Simulation summary

Task: estimate the HSE06 on r²SCAN geometries result for an O atom (bonded to 1 In, 2 Ga and 1 Zn; 3.44 Å from the defect) at an O vacancy (charge +2; the missing O was bonded to 2 In and 2 Zn; nearest metals Zn at 1.6 Å, Zn at 1.9 Å, In at 2.5 Å, In at 2.6 Å and Ga at 3.0 Å) in InGaZnO4 (amorphous, quench rate = 270 K/ps) (remark: such values missed their lab check; a learned potential made the glass; includes a lasting rearrangement of the glass).
Answer: ¹⁷O quadrupolar coupling constant C_Q 2.74 MHz

Task: estimate the LAK on r²SCAN geometries result for a Ga atom (neighbours O at 1.81, 1.82, 1.83 and 1.92 Å; nearest metal Ga at 2.87 Å; 3.07 Å from the defect) at an O vacancy (charge +1; the missing O was bonded to 2 Ga and 1 Zn; nearest metals Ga at 1.9 Å, Ga at 1.9 Å, Zn at 2.6 Å, Ga at 3.1 Å and Ga at 3.3 Å) in amorphous gallium-zinc oxide (5:1 Ga:Zn) (remark: not checked against measurements; a learned potential made the glass; the isotropic part lacks core polarization; this form is never the stable one in HSE06).
Answer: ⁶⁹Ga isotropic HFC constant -35.5 MHz, smallest-magnitude principal value of the ⁶⁹Ga hyperfine tensor -34.5 MHz, intermediate-magnitude ⁶⁹Ga A-tensor principal component -35.2 MHz and largest-magnitude ⁶⁹Ga A-tensor principal component -36.7 MHz

Q: What does LDA give for HfO2 in the antipolar orthorhombic phase, space group Pbca (No. 61) (pinned to the (111) surface mesh of the polar phase at 0% biaxial strain, own lowest-energy film orientation) (remark: not checked against measurements)?
A: The energy above the polar Pca2_1 film is -18.1 meV per formula unit.

Q: What does ωB97M-V//ωB97X-D3(BJ) give for the gas-phase dissociation SiEt2Cl⁻ → SiEtCl⁻ + C2H5 (remark: not checked against measurements)?
A: The energy of dissociation at 0 K is 3.01 eV.

Task: estimate the harmonic transition-state theory on optB88-vdW//rev-vdW-DF2 result for the reaction SiH4* → SiH3* + H* on Mo(110) precovered with 6.2 Br per nm² (1.12 nm² cell) (remark: the same calculation in rev-vdW-DF2 missed its lab check on clean surfaces' barriers; an adsorbed state may be short-lived; it may split as it lands).
Answer: log10(k1/s⁻¹), forward step, T = 200 °C 12.5, log10(k1/s⁻¹), forward step, T = 300 °C 12.6 and log10(k1/s⁻¹), forward step, T = 400 °C 12.7

Task: estimate the DLPNO-CCSD(T)/CBS//B3LYP-D4 plus ωB97M-V/SMD solvation result for the aqueous cleavage of the Si-N bond of Si(OH)3-NHSiH3 (a cluster model of silicon nitride) by HO2⁻ (keeping its O-O bond) (1 M etchant, 3 more waters treated explicitly, associative channel) (remark: this method missed its lab check; ωB97M-V's Si-N barriers are far below those from measured etch rates).
Answer: effective activation Gibbs energy at 25 °C (maximum rise above the lowest preceding minimum, reactants included) 52.4 kJ mol⁻¹ and decadic logarithm of the Eyring–Polanyi rate per bond in s⁻¹ at 25 °C with etchant at 1 mol dm⁻³ 3.6

Task: estimate the HSE06 result for the B_{i} defect in CuAu-I GaAlAs2 (alloy with an ordered atomic arrangement) (remark: a lower state may be missing; this method missed its lab check).
Answer: (-/+) defect level above the top of the valence band 1.29 eV and (-/+) defect level below the bottom of the conduction band 0.55 eV

Task: estimate the BEEF-vdW on rev-vdW-DF2 geometries result for an ordered monolayer of the phosphonic acid C4H11O3P (R-PO(OH)2 → RPO3H* + ½ H2, R = butyl) on unmodified tantalum (110) (remark: not checked against measurements; a small difference, which magnifies errors).
Answer: energy change per molecule added on taking the packing density from 3.72 to 4.35 per nm² (negative if energy is released) -4.0 eV

Q: What does RPBE//r²SCAN+rVV10 give for the reaction SiCl4(g) + H* → SiCl3* + HCl(g) (exchange with a surface group; the two bonds swap partners) at a surface Si atom that is rebonded to a step on H-covered Si(001)-2×1 with rebonded SB steps (4.73 nm² cell) (remark: not checked against measurements; a lower path may exist)?
A: The ΔE‡ (from the adsorbed state) is 2.28 eV, the transition-state energy relative to the separated reactants is 2.54 eV, the energy barrier of the reverse surface reaction, from adsorbed products is 1.59 eV and the maximum uphill energy along the full pathway through desorption, from any state to any later one is 2.54 eV.

Q: What does transition-state theory on ωB97M-V//r²SCAN+rVV10 give for the reaction [C2H3O2]* + Mo(CO)6 → [C2H3O2]Mo(CO)5* + CO at a full inhibitor layer of acetic acid (bound by AcOH + OH* → C2H3O2* + H2O; 5.4 per nm²) on amorphous Al2O3 with 7.2 OH per 100 Å² of surface (1.11 nm² supercell, gas pressure 10 Pa) (remark: not checked against measurements; one patch of a glass that a learned potential made; the reference layer relaxed to a lower form; the slab has a lower form; with estimated vibrations)?
A: The log10 of the net rate per site in s⁻¹ at 150 °C, ignoring competing reactions is -7.2, the log10 of the net rate per site in s⁻¹ at 250 °C, ignoring competing reactions is -5.7 and the log10 of the net rate per site in s⁻¹ at 350 °C, ignoring competing reactions is -4.7.

Task: estimate the r2SCAN result for the (H_{i} + O_{i}) complex in alpha-quartz SiO2 [P3_221, trigonal] (charge 0, C1 symmetry, local vibrational mode: the 2nd highest of 2, a bend or wag of H across its bond to O, in a phonon gap).
Answer: fraction of the mode's kinetic energy localized on the defect's H atom 0.79, fraction of the mode's kinetic energy on a nearby O atom 0.07, fraction of the mode's kinetic energy localized on the defect's O atom 0.03 and tilt of the defect H atom's oscillation direction away from the c-axis 46 degrees

Q: What does LAK on r²SCAN geometries give for an In atom (bonded to 5 O and 1 H; to 5 O without the defect; 1.92 Å from the defect) at an O vacancy holding one H (charge +1; as H on metal; the missing O was bonded to 3 In and 1 Zn; nearest metals In at 1.9 Å, Zn at 2.0 Å, In at 2.5 Å, In at 3.1 Å and Zn at 3.5 Å) in amorphous indium gallium zinc oxide with an atomic ratio of In:Ga:Zn = 4:2:3 (remark: such values missed their lab check, which had only other elements; a learned potential made the glass; the sign means little, as η is near 1)?
A: The ¹¹⁵In nuclear quadrupole coupling constant (C_Q) is -246 MHz.